(111)-oriented cubic disodium sulfide surface, 11.3-Å-thick slab; PBE+D3; electron affinity: 1.14 eV
monoclinic gallium sesquisulfide, S-site Br (site 3 of 3), 1 of 18 replaced; PBE+D3(BJ) (remark: doubtful: it includes the strain energy of another functional's geometry); substitution energy: 0.98 eV